Calculated properties

Compound  Space group  System  Functional  Remark  Result
LiScBr4  P2/c  -  r²SCAN+rVV10  -  E_f -1.88 eV/atom
(11-21) La5Sn3C surface  P63/mcm  -  DFT-r2SCAN  -  surface formation energy 0.80 J m-2
defect chalcopyrite mercury gallium selenide  I-4  -  optB86b-vdW  -  volume 25.9 Å3/atom
Zr3AuS  Cmcm  -  r²SCAN+rVV10  -  bulk modulus B 138 GPa
Nb2Mn3Co  P63/mmc  -  DFT-r2SCAN  -  bulk modulus B 147 GPa
monoclinic aluminum niobate  C2/m  metal: Li, role: cathode  DFT-r2SCAN  -  average voltage vs. Li down to 1.5 V 1.88 V; Li storage capacity down to 1.5 V 292 mAh/g; relative volume change upon reaction with lithium down to 1.5 V -1 %
Nb2PdTe6  C2/m  -  r²SCAN+rVV10  -  E_f -0.45 eV/atom
AuGeTe  P-3m1  -  r²SCAN+D4  -  calculated band gap 0.00 eV
zirconium nitride fluoride  P21/m  -  DFT-HSE06  -  calculated smallest direct gap 3.14 eV; calculated band gap in the presence of spin-orbit coupling 3.01 eV
V4W5Mo2  C2/m  -  DFT-r2SCAN  -  shear modulus 100 GPa; elastic modulus (E) 266 GPa
Sc5NbN6  C2/m  -  DFT-r2SCAN  -  magnetic moment 0.00 μB/atom
(100) cubic cesium hexafluoroaluminate surface  -  -  r²SCAN+rVV10  about 1.5 eV more on a face of like energy  CBM depth below vacuum (semi-local functional) -1.17 eV; semi-local DFT ionization potential (IP) 6.30 eV